First-principles data

r²SCAN+rVV10 predicts that a slab model of the tetragonal ZrO2 (112) surface (P42/nmc, free-standing, 5 cation layers) (indices defined for lattice constants 3.6, 3.6, 5.2 Å, nothing adsorbed, not allowed to lower its symmetry) (remark: not checked against measurements; keeps its phase only while its symmetry is held) has a surface stress along the 5.08 Å cell edge (tensile positive) of -1.35 N/m, a surface stress perpendicular to the 5.08 Å cell edge (tensile positive) of 5.28 N/m and an abs. shear surface stress (along the 5.08 Å cell axis) of 0.02 N/m.